First-principles data

Within ωB97M-V//ωB97X-D3(BJ), the gas-phase dissociation SiFBrI2⁻ → SiFBrI⁻ + I (remark: not checked against measurements) is found to have a reaction energy for dissociation at 0 K of 1.38 eV.

CHCHC adsorbed on Rh(111) precovered with 7.9 O per nm² (1.01 nm² cell) was studied in r²SCAN+rVV10//rev-vdW-DF2 (remark: the same calculation in rev-vdW-DF2 missed its lab check on clean surfaces; the layer rearranges into a higher form than its reference, and a lower one may exist; the search may have missed a lower arrangement of the layer; the slab's lower magnetic state isn't used), where its formation energy w.r.t. CH$_4$(g) + H$_2$(g) equals 5.01 eV and its change in adsorption energy relative to the clean surface (positive = weaker binding) equals 1.68 eV.

Within r²SCAN+rVV10, Hf$_{0.5}$Zr$_{0.5}$O$_2$ with the monoclinic P21/c structure, Ca acceptors on 3.12% of the cation sublattice, O-site vacancies (1.56%) providing charge compensation (-1% biaxial strain relative to the polar phase's (111) plane, lowest-energy orientation for this phase, one Zr$_{16}$Hf$_{15}$CaO$_{63}$ SQS cell) (remark: not checked against measurements; the monoclinic phase is strongly distorted) is found to have a calculated VBM–CBM gap (counting any defect levels) of 4.25 eV.

A phosphorus-for-oxygen substitution in rhombohedral zinc indium gallium oxide ZnInGaO$_4$ [R3m, #160] (1 × 10²⁰ cm⁻³ defects of charge -1 on oxygen sites surrounded by 3 Ga and 1 Zn, ordered structural model, phonon scattering by carriers ignored) was studied in HSE06 (partly with r²SCAN force constants) + T-matrix and Boltzmann transport (remark: the same calculation in r2SCAN missed its lab check on dopants that give free carriers; the defect's scattering is probably a little low; the real, disordered material conducts heat much less well), where its average inverse relaxation time for phonon-defect scattering at 0.5 THz (force-constant change ΔK only) equals 0.13 ns⁻¹, its average inverse relaxation time for phonon-defect scattering at 1 THz (force-constant change ΔK only) equals 3.5 ns⁻¹, its average inverse relaxation time for phonon-defect scattering at 1.5 THz (force-constant change ΔK only) equals 68 ns⁻¹, its average inverse relaxation time for phonon-defect scattering at 2 THz (force-constant change ΔK only) equals 180 ns⁻¹, its average inverse relaxation time for phonon-defect scattering at 3 THz (force-constant change ΔK only) equals 76 ns⁻¹ and its average inverse relaxation time for phonon-defect scattering at 4 THz (force-constant change ΔK only) equals 80 ns⁻¹.